Crystal & Space group & Case & Method & Remark & Result \\
\hline
formation of 2 H* from surface-bound H$_2$ on the (110) facet of Mo with CH$_2$CHCHCH$_2$ already adsorbed at an areal density of 1.8 nm⁻² & - & 1.12 nm² surface supercell & r²SCAN+rVV10//rev-vdW-DF2 & not checked against measurements; the layer has a lower arrangement that the search missed & reaction energy relative to isolated adsorbed species, without coadsorbate interactions -1.33 eV \\
beta-Si3N4 & P63/m & Hf on Si's site next to Si on N's site, in its lowest form at each charge & DD-r²SCAN & the pair may not be bound; not checked against measurements & (-1/-2) thermodynamic transition level above the valence band edge 5.24 eV; d(E$_T$ − E$_V$)/dp, -1/-2 level 2 meV/GPa; pressure coefficient of E$_C$ − ε(-1/-2) 12 meV/GPa \\
reaction CH2C(CH2)NC* → CH2CCH2* + CN* on Ni-terminated δ-Ni2Si(100) (axes b < a < c) precovered with 8.6 SiCl per nm² & - & 1.05 nm² surface supercell & harmonic transition-state theory on optB88-vdW//rev-vdW-DF2 & the same calculation in rev-vdW-DF2 missed its lab check on clean surfaces' barriers; the layer has a lower arrangement that the search missed; the layer rearranges into a higher form than its reference, and a lower one may exist & lg(k$_{fwd}$/s⁻¹) at 200 °C -5.0; lg(k$_{fwd}$/s⁻¹) at 300 °C -2.2; lg(k$_{fwd}$/s⁻¹) at 400 °C -0.3 \\
TS for inward diffusion of O at Al-terminated NiAl(100) & - & O loading 10.6 atoms/nm² (7 per cell), one atom—the most weakly bound—between its preferred sites ≤ 2.15 Å and 2.15–4.3 Å deep, rest of the layer on the surface & rev-vdW-DF2 & the layer reconstructs the surface, and other reconstructions may be lower; a whole plane shifted sideways, so it may depend on the slab's size; rough, as the saddle is mainly a motion of other atoms; the saddle leads to a state with a displaced host atom & lower frequency of the two O modes orthogonal to the reaction coordinate in a rigid host 315 1/cm; higher of the two O vibrational frequencies perpendicular to the path (host atoms fixed) 346 1/cm \\
gas-phase ion-pair formation e⁻ + LaEt2(OH) → LaEt(OH)⁺ (rearranged) + C2H5⁻ + e⁻ & - & - & B2GP-PLYP-D3(BJ)//ωB97X-D3(BJ) & not checked against measurements & thermochemical threshold E$_{th}$(0 K) 7.67 eV \\
hexagonal Ru & P6$_3$/mmc, #194 & under (11$\bar{2}$0)[0001] shear, all other stress components relaxed & r2SCAN & not checked against measurements; approximate; only a few wavevectors were tested & critical true stress σ$_c$ (phonon instability occurs first) 17.9 GPa; engineering shear strain at the onset of instability 10.6 % \\
β-Ga$_2$O$_3$ & C2/m, #12 & Li$_{\mathrm{Ga}}$–S$_{\mathrm{O}}$ complex, charge +2, at a 6-fold site of Ga and a 4-fold site of O, C1 but nearly Cs symmetry, local vibrational mode: the 2nd highest of 2, an asymmetric O-S-O stretch & r2SCAN & its lab check passed, but had no case like this & harmonic isotope shift for ³²S → ³⁴S at the S atom of the defect -7.8 1/cm \\
vacancy-compensated Lu-doped Pca2₁ HfO$_2$, Lu on 6.25% of cation sites and vacancies on 1.56% of O sites & - & (111) film with ε$_{xx}$ = ε$_{yy}$ = -2% in the film plane, one Hf$_{30}$Lu$_2$O$_{63}$ SQS supercell, homogeneous reversal via space group Pbcm, O atoms traversing the cation planes & r²SCAN+rVV10 & not checked against measurements & switching barrier E$_b$ 150.9 meV per formula unit; end-point energy difference of the switching path (final minus initial) at fixed dopant arrangement 8.3 meV per formula unit; half of the polarisation reversal 2P_s along the c-axis 66.4 μC/cm2; out-of-plane spontaneous polarisation 39.5 μC/cm2 \\
cubic Y2O3 & Ia-3 & Cu on Y's site, on the Y site with 6 O neighbours at a mean 2.28 Å, net spin 2 μB at charge 0 and 1 μB at charge -1, in a metastable form at charge -1 & HSE06 & such values missed their lab check & reorganisation energy λ for q = 0, starting at the q = -1 equilibrium geometry 1.10 eV; dimensionless Huang–Rhys coupling constant S for the defect relaxing in charge state 0 from its charge -1 geometry 29; ħΩ (charge 0, 0/-1 configuration coordinate) 32 meV; reorganisation energy λ for q = -1, starting at the q = 0 equilibrium geometry 1.21 eV; dimensionless Huang–Rhys coupling constant S for the defect relaxing in charge state -1 from its charge 0 geometry 38; ħΩ (charge -1, 0/-1 configuration coordinate) 27 meV \\
baddeleyite (ZrO$_2$) & - & point defect Zn$_{\mathrm{Zr}}$, M$_{tot}$ = 0 μ_B at q = 0, M$_{tot}$ = 1 μ_B at q = -1 & HISS & one charge is never the lowest (negative U); one vibration describes it poorly; from an extrapolated curve; such values missed their lab check & dimensionless Huang–Rhys coupling constant S for the defect relaxing in charge state 0 from its charge -1 geometry 45; dimensionless Huang–Rhys coupling constant S for the defect relaxing in charge state -1 from its charge 0 geometry 150 \\
W thermal ALD on W(110) with W(CH$_3$)$_6$ as the precursor and H$_2$O as the co-reactant & - & doses: 10 Pa for 2 s then 100 Pa for 10 s, with 5 s purges & a mean-field microkinetic model on rev-vdW-DF2 (worse than guessing on published processes) & this model missed its lab check; the model has no sink for the precursor's carbon, so any that stays limits growth; saturation is unsure, as dense layers rebuild the surface; self-limited growth & net W gain per ALD cycle at a substrate temperature of 400 °C 1.6 atoms/nm² \\
bare diamond(100), with symmetric dimers (2×1) & - & surface C atom (bonded to 3 C, and to O of the adsorbate; 0.1 Å above the adsorbate-free surface's top heavy atom) beside reacted H2O (split into OH (on C) and H (on C)), areal coverage of 0.99 per square nanometer & r²SCAN ΔSCF on r²SCAN+rVV10 geometries & other products may be lower & binding energy E$_b$ of the carbon 1s level with respect to the vacuum level of the surface without adsorbates (calibrated to one measured line) 291.95 eV; C 1s core-level shift with respect to the substrate line 1.00 eV; C 1s initial-state shift vs. the substrate line 0.78 eV; final-state (screening) contribution to the C 1s binding energy shift from the substrate line 0.22 eV \\
4H-SiC/SiO$_2$ heterostructure formed on the polar faces & - & Si atom (bonded to 4 C at 1.81 to 1.90 Å; bonded to the added C; 5.8 Å into the 4H-SiC from the interface at the Si face (0001) of 4H-SiC) at interstitial C (charge -2; 6.6 Å into the 4H-SiC from the interface at the Si face (0001) of 4H-SiC) in a stack & PBEsol ΔSCF on HSE06 geometries & atoms' shifts narrowly missed their lab check; one small model of the interface; the frozen core made Si's shifts 12% too large in test molecules & Si 2p XPS peak shift toward higher binding energy relative to the mean line inside defect-free 4H-SiC -1.01 eV; Si 2p initial-state shift with respect to the average binding energy in the interior of the 4H-SiC without the defect -0.96 eV; Si 2p binding energy shift due to final-state effects, relative to the average inside the 4H-SiC with the defect absent -0.05 eV \\
SiH(NMe2)3 adsorbed on bare InP(110) & - & undissociated, 0.68 molecules/nm² & r²SCAN+rVV10 & - & shortest N(adsorbate)-In(surface) bond length 2.47 angstrom; maximum adsorption-induced Si–N bond length change 0.080 angstrom; maximum adsorption-induced C–N bond length change 0.045 angstrom; maximum adsorption-induced Si–H bond length change -0.028 angstrom \\
amorphous In-Ga oxide (In:Ga = 3:1) & - & O atom (bonded to 3 In and 1 Ga; 3.71 Å from the defect) at interstitial H (charge -1; as a hydroxyl; nearest metals In at 2.5 Å, In at 2.5 Å, In at 2.6 Å, In at 2.8 Å and In at 3.2 Å) & HSE06 on r²SCAN geometries & such values missed their lab check; a learned potential made the glass; metals trap two of the electrons, and in HSE06 such forms are almost never as stable as charge +1; includes a lasting rearrangement of the glass & ¹⁷O C_Q 3.65 MHz \\
amorphous In-Ga oxide (In:Ga = 1:1) & - & O atom (bonded to 4 In at 2.15 to 2.30 Å), defect-free, quenched sample 7 & r²SCAN with semicore states & such values missed their lab check; a learned potential made the glass & ¹⁷O C_Q 2.78 MHz \\